| Formula | System | Theory | Remark | Result |
|---|---|---|---|---|
| cluster of 5 Ag atoms on the bare RuO2(110) surface | lowest flat-lying form | DFT-PBEsol | the slab's magnetism may be an artefact | minimum intra-cluster Ag-Ag bond length 2.62 Å; shortest adsorbate–O(surface) distance 2.17 Å; net atomic charge summed over the cluster, Bader method 1.23 e; Hirshfeld-partitioned net spin moment on the supported cluster 0.0 Bohr magnetons; cluster–substrate binding energy excluding the relaxation of the detached cluster (positive = bound) 4.81 eV |
| Ag_4 cluster on W(110) with a 1/2 ML (2×1) O overlayer in threefold hollows | lowest heaped or upright form | r2SCAN+rVV10 | - | minimum intra-cluster Ag-Ag bond length 2.65 Å; shortest adsorbate–W(surface) distance 2.80 Å; net atomic charge summed over the cluster, Bader method -0.16 e; Hirshfeld-partitioned net spin moment on the supported cluster 0.0 Bohr magnetons; cluster–substrate binding energy excluding the relaxation of the detached cluster (positive = bound) 5.53 eV |